crystal & symmetry & system & functional & result \\
\hline
HfNbO4 & P-4m2 & Si-on-Hf substitution, site fraction 1/4 & PET-MAD-S 1.6 (machine-learned potential) & substitution energy 2.73 eV \\
D019 MoRh$_{3}$(0001) slab & P6$_{3}$/mmc & film 6.6 angstroms in thickness & PBE & work function 5.15 eV \\